DFT results

r²SCAN gives Ba₂AgO₂F₂ in I4/mmm, No. 139 a silver 4d occupation number per atom of 9.4, an Ag 4d-band center vs. EF (occupied states) of -4.05 eV, a barium 5p occupation number per atom of 5.9, a Ba 5p-band center vs. EF (occupied states) of -11.35 eV, an oxygen 2p occupation number per atom of 5.2 and an O 2p-band center vs. EF (occupied states) of -2.19 eV.
r²SCAN gives Y₃AlC (yttrium aluminum carbide) in Pm-3m, No. 221 an absorptance averaged over the solar spectrum in the opaque limit of 54 %, a luminous transmittance of a 10 nm thick film of 24 % and a mean ε2 over 800–2500 nm (interband only, no Drude term) of 17.
r2SCAN+rVV10 gives KZn₂PuCl₈ (potassium zinc plutonium chloride) in R-3, No. 148 a Zn–Cl nearest-neighbor distance of 2.18 Å, a Pu–Cl nearest-neighbor distance of 2.73 Å and a K–Cl nearest-neighbor distance of 3.59 Å.
HSE06 predicts that BiAlTeCl₄ in I-4, No. 82 has a theoretical bandgap energy of 2.8 eV.
r²SCAN gives Cs₃BaTc₂O₈ (cesium barium technetium oxide) in P-3m1, No. 164 a Tc–O nearest-neighbor distance of 1.75 Å, a Ba–O nearest-neighbor distance of 2.64 Å and a Cs–O nearest-neighbor distance of 2.87 Å.
r²SCAN predicts that the Au-Zn compound AuZn₂ in Pnma, No. 62 has a free-carrier plasma energy without interband screening of 7.78 eV, a smallest principal Drude plasma energy ħω_p of 6.79 eV, a lowest plasmon frequency of 12.34 eV, a −Re(ε)/Im(ε) at a wavelength of 633 nm of 0.90, an absorptance averaged over the solar spectrum in the opaque limit of 23 % and a luminous transmittance of a 10 nm thick film of 27 %.
r²SCAN gives the Y-Ni-Al compound Y₃Ni₄Al₂ in C2/m, No. 12 a free-carrier plasma energy without interband screening of 3.67 eV, a smallest principal Drude plasma energy ħω_p of 2.69 eV, a lowest plasmon frequency of 13.91 eV, a −Re(ε)/Im(ε) at a wavelength of 633 nm of 0.23, an absorptance averaged over the solar spectrum in the opaque limit of 38 % and a luminous transmittance of a 10 nm thick film of 28 %.
r²SCAN gives Sc₆Sb₃TeSe₂ in C2/m, No. 12 an enthalpy of formation of -1.4 eV atom⁻¹.
r2SCAN+rVV10 predicts that C₁₂H₁₀Br₂CdN₄S₄ in P2₁2₁2, No. 18 has an average QTAIM atomic volume of Cd of 20.0 Å³, an average QTAIM atomic volume of C of 10.4 Å³, an average QTAIM atomic volume of N of 16.7 Å³, an average QTAIM atomic volume of H of 4.8 Å³, an average QTAIM atomic volume of S of 26.1 Å³ and an average QTAIM atomic volume of Br of 39.6 Å³.
r²SCAN gives the Mg-Ag-Au compound Mg₄Ag₃Au₂ in C2/m, No. 12 a resistivity × MFP, worst axis of 12.0 ×10⁻¹⁶ Ω m².
r²SCAN gives the Cs-K-Tl-Bi compound CsKTlBi in F-43m, No. 216 a r2SCAN band gap without spin-orbit coupling of 0.13 eV.
r2SCAN+rVV10 gives SrAuBi in P63/mmc a L* (CIELAB colour) of 79, a redness (a*) of 1, a CIELAB b* (+ yellow, − blue) of 0.00 and a chroma C* of 1.
r²SCAN gives the Ca-Pd-Sn compound Ca₆Pd₂Sn in Immm, No. 71 a ⟨q_Bader⟩(Ca) of 1.22 e, a ⟨q_Bader⟩(Pd) of -2.03 e and a ⟨q_Bader⟩(Sn) of -2.42 e.
r2SCAN+rVV10 predicts that Sn5PSe4 in I4/mmm has a shear modulus μ of 25.1 GPa, a Young's modulus of elasticity of 65.3 GPa, a Poisson's ratio of 0.30, a theoretical density of 6.09 g/cm3, a bulk modulus of 53.4 GPa and a universal anisotropy factor AU of 3.2.
r2SCAN+rVV10 gives C₁₆H₁₀HgN₄O₂ in P-1, No. 2 a DOS effective mass md* of the conduction band of 1.1 m₀, an electron effective density of states (Nc) at room temperature of 2.9e+19 cm⁻³, an energy separation to the next conduction band of 0.33 eV, a valence-band hole effective mass of 1.8 m₀, a density-of-states mass md* for holes of 3.3 m₀ and a VB effective density of states at room temperature of 1.5e+20 cm⁻³.
r²SCAN gives the Cr-Mn-Ir compound CrMnIr₂ in P4/mmm, No. 123 a free-carrier plasma energy without interband screening of 5.52 eV, a smallest principal Drude plasma energy ħω_p of 4.93 eV, an absorptance averaged over the solar spectrum in the opaque limit of 37 %, a luminous transmittance of a 10 nm thick film of 10 %, a spectral width of the hyperbolic regime of 0.00 eV and a mean ε2 over 800–2500 nm (interband only, no Drude term) of 35.